* Ge4SeS3 [P-1], Ti on Ge's site: the study of a defect (r²SCAN+rVV10, against HSE06's band edges) formation energy of the defect with the Fermi level at mid-gap, under growth conditions that favour it 1.96 eV
* Be2Si2AsP3 [C2], Ge atom occupying an As lattice site: the study of a defect (r²SCAN, against HSE06's band edges) formation energy of the defect with the Fermi level at mid-gap, under growth conditions that favour it 1.14 eV, defect formation energy E_f (most stable site, EF at mid-gap, growth conditions favoring the defect) 1.14 eV
* Sc6Ba5O14 [Cmc21], Ag interstitial: the study of a defect (r²SCAN, against HSE06's band edges) formation energy of the defect with the Fermi level at mid-gap, under growth conditions that favour it 1.40 eV, mid-gap formation enthalpy ΔHf of the Ag interstitial (Δμ_Ag = 0 relative to the element) 1.40 eV
* CaSiP2 [P41212], K atom occupying a Ca lattice site: the study of a defect (r²SCAN, against HSE06's band edges) formation energy of the defect with the Fermi level at mid-gap, under growth conditions that favour it 0.88 eV
* Cu3Ga3Te4Se2 [C2], Pt on Cu's site: the study of a defect (r²SCAN+rVV10, against HSE06's band edges) formation energy of the defect with the Fermi level at mid-gap, under growth conditions that favour it 1.75 eV
* HP3-silicon disulfide, Sb atom occupying a Si lattice site: the study of a defect (r²SCAN, against HSE06's band edges) formation energy of the defect with the Fermi level at mid-gap, under growth conditions that favour it 1.27 eV
* TaSnO3 [C2], Ag interstitial: the study of a defect (r²SCAN, against HSE06's band edges) formation energy of the defect with the Fermi level at mid-gap, under growth conditions that favour it -0.84 eV, energy to form the interstitial from its elemental reservoir at a mid-gap Fermi level -0.84 eV
* MgCd3O4 [P-43m], interstitial Na: the study of a defect (r²SCAN, against HSE06's band edges) formation energy of the defect with the Fermi level at mid-gap, under growth conditions that favour it -0.31 eV, energy to form the interstitial from its elemental reservoir at a mid-gap Fermi level -1.19 eV
* Zn4CdSe4S [Imm2], As atom occupying a Se lattice site: the study of a defect (r²SCAN, against HSE06's band edges, with one trapped carrier's self-interaction removed) formation energy of the defect with the Fermi level at mid-gap, under growth conditions that favour it 0.70 eV
* ZnMg2S3 [Cc], Ag atom occupying a Mg lattice site: the study of a defect (r²SCAN, against HSE06's band edges, with one trapped carrier's self-interaction removed) formation energy of the defect with the Fermi level at mid-gap, under growth conditions that favour it 0.26 eV
* ordered ZnSe0.25S0.75 [R3m], Na interstitial: the study of a defect (r²SCAN, against HSE06's band edges) formation energy of the defect with the Fermi level at mid-gap, under growth conditions that favour it 1.23 eV, energy to form the interstitial from its elemental reservoir at a mid-gap Fermi level 0.12 eV
* beta′-Mg9Si5, C interstitial: the study of a defect (r²SCAN, against HSE06's band edges) formation energy of the defect with the Fermi level at mid-gap, under growth conditions that favour it 2.17 eV, energy to form the interstitial from its elemental reservoir at a mid-gap Fermi level 1.57 eV